{"compound": "self-trapped holes (a peroxide at charge +2) in amorphous In-Ga-Zn oxide (In:Ga:Zn = 10:1:1)", "system": "on atoms within a few Å of an O site at the top of the valence band, originally bonded to Zn at 2.08 Å, In at 2.10 Å, In at 2.11 Å, In at 2.21 Å, Fermi level at the conduction band minimum, against the perfect film", "method": "r²SCAN", "remark": "a learned potential made the glass; not checked against measurements, and a related check on crystals missed; one site in one model; the holes would rather be in the valence band", "formation energy (charge +2) [eV]": 2.42}
{"compound": "amorphous Al2O3 with 7.2 OH per nm²", "system": "reaction Ru(tmm)(CO)3 → Ru(tmm)(CO)2* + CO (Ru(tmm)(CO)3 = tricarbonyl(trimethylenemethane)ruthenium) at a full inhibitor layer of acetic acid (bound by AcOH + OH* → C2H3O2* + H2O; 5.4 per nm²), 1.11 nm² cell, gas at 10 Pa", "method": "transition-state theory on r2SCAN+rVV10", "remark": "not checked against measurements; a higher saddle may lie on the way; a surface atom is drawn up, over an unknown barrier; an unconfirmed saddle; one patch of a glass that a learned potential made; the reference layer relaxed to a lower form; the slab has a lower form; with estimated vibrations", "log10 of the net rate per site in s⁻¹, ignoring competing reactions (150 °C)": -30.9, "log10 of the net rate per site in s⁻¹, ignoring competing reactions (250 °C)": -25.1, "log10 of the net rate per site in s⁻¹, ignoring competing reactions (350 °C)": -21.1}
{"compound": "gaseous SnMe3(OSiH3)", "system": "name: trimethyl(siloxo)tin", "method": "binary-encounter-Bethe (BEB) theory on Hartree-Fock orbitals with an ωB97M-V threshold", "remark": "not checked against measurements", "electron-impact ionization rate coefficient (Maxwellian electrons, kT = 2 eV) [m³/s]": 3.2e-16, "electron-impact ionization rate coefficient (Maxwellian electrons, kT = 3 eV) [m³/s]": 2.9e-15, "electron-impact ionization rate coefficient (Maxwellian electrons, kT = 5 eV) [m³/s]": 2.1e-14, "electron-impact ionization rate coefficient (Maxwellian electrons, kT = 10 eV) [m³/s]": 1.2e-13}
{"compound": "thermal ALD of WSi2 on Si-terminated tetragonal WSi2(112) from WCl6, then SiH4", "system": "doses: 10 Pa for 2 s then 100 Pa for 10 s, with 5 s purges", "method": "a mean-field microkinetic model on rev-vdW-DF2 (worse than guessing on published processes)", "remark": "this model missed its lab check; some by-products' volatility is assumed; whether it grows is reversed if a metal atom can join or leave the film with one halogen; saturation is unsure, as dense layers rebuild the surface; no growth of WSi2, with solid WCl4 favoured; that may be false, as this functional puts deposition too far uphill; not yet steady", "net Si growth per cycle (100 °C) [atoms/nm²]": 0.00, "net W growth per cycle (100 °C) [atoms/nm²]": 0.00}